Calculated properties

LAK gives the O_N defect (site 1 of 3) in In2 N5 Sc3 (space group C2/m) (1 out of 15) (remark: doubtful: it includes the strain energy of another functional's geometry) a ΔE_sub of -2.06 eV.
PBEsol gives the Cl_S defect in defect chalcopyrite zinc thiogallate (space group I-4) (1 out of 20) a ΔE_sub of 1.27 eV.
PET-MAD-S 1.6 (machine-learned potential) predicts that C substituting for N in δ′-Ti2N (space group I41/amd) (1 in 10) has a ΔE_sub of 2.03 eV.
r²SCAN+rVV10 gives the Al_Ge defect in Bi1 Ge1 Sb1 Te4 (space group R3m) (1 out of 4) (remark: doubtful: it includes the strain energy of another functional's geometry) a ΔE_sub of -0.33 eV.
SevenNet-l3i5 (machine-learned potential) gives the Cl_S defect (site 2 of 3) in Cd5 S5 Se1 Zn1 (space group P2) (1 out of 10) a ΔE_sub of -0.29 eV.
PBE predicts that the Se_As defect (site 2 of 3) in Al5 As3 Ga1 P3 (space group P1) (1 out of 6) has a ΔE_sub of 0.38 eV.
PBEsol predicts that the Cl_N defect (site 2 of 2) in C1 N2 Nb1 Zr2 (space group Imm2) (1 out of 10) (remark: doubtful: it relaxed to a cell whose proportions differ from the given one's by over 8%) has a ΔE_sub of 3.71 eV.
MACE-MPA-0 (machine-learned potential) predicts that the P_C defect (next to 6 Nb) in C4 Nb3 Zr1 (space group R-3m) (1 out of 16) has a ΔE_sub of 0.53 eV.